At the HSEsol level, the (112̄0) hexagonal ScInS₂ surface [P6₃/mmc] (3.7-Å-thick slab) shows an ionization energy of 6.14 eV.
According to HSE12, the (010) monoclinic MgCu₂SiSSe₃ surface [Cm] (4.0-Å-thick slab) has an ionization energy of 6.39 eV.
At the DFT-r2SCAN level, the (10-10) surface of Cd2ZnSe3 [P31m] (12.6 Å film) shows an ionization energy of 6.05 eV.
According to DFT (LDA), the (010) monoclinic ordered Si₀.₅Ge₀.₅ surface [Cm] (7.9-Å-thick slab passivated with hydrogen) has an ionization energy of 4.67 eV.
According to r²SCAN+D3(BJ), a free-standing 2D crystal of rhombohedral yttrium bromide [R3̄] (4-layer) has an ionization energy of 7.75 eV.
At the DFT-PBEsol level, the (010) orthorhombic In₂AlAs₃ surface [Imm2] (18.9-Å-thick slab) shows an ionization energy of 4.97 eV.
According to DFT (LDA), the (100) tetragonal Ga₂BAs₃ surface [I4̄m2] (7.5-Å-thick slab) has an ionization energy of 4.80 eV.
At the r²SCAN+SOC level, a free-standing 2D crystal of Pt₃TeSe₅ (remark: doubtful) shows an ionization energy of 5.68 eV.
According to DFT-HSE06, the (11-20) surface of SrCa2N2 [P-3m1] (11.8 Å film) has an ionization energy of 3.14 eV.
According to DFT (LDA), a sheet of Zr2Sn3Se10 [C2/m] (2 layers) has an ionization energy of 5.96 eV.
At the DFT-PBEsol level, the (010) surface of Pb6Se5Te [C2/m] (13.1 Å film) shows an ionization energy of 4.67 eV.
According to r²SCAN+rVV10, the (112̄0) trigonal LaPbSbO₆ surface [P312] (10.9-Å-thick slab) has an ionization energy of 7.13 eV.
According to DFT-r2SCAN, the (100) surface of KAuO2 [Cmcm] (6.5 Å film) has an ionization energy of 3.99 eV.
According to DFT-HSE06, the (010) monoclinic Pb₃SnS₄ surface [C2/m] (4.1-Å-thick slab) has an ionization energy of 5.17 eV.
According to HISS, a neutral Sn-on-S antisite (next to 3 Sn) in a sheet of HfSn2S3Se3 (27-atom cell) (remark: doubtful) has an ionization energy of 6.05 eV.
At the HSE06@PBE level, a free-standing 2D crystal of rhombohedral ordered GaSe₀.₅S₀.₅ [R3m] (4-layer) (remark: doubtful) shows an ionization energy of 5.32 eV.